[HISS] HfScSn (space group P4/nmm, #129), (100) surface plane, 8.4 Å thin film: computed VBM–CBM gap = 0.0 eV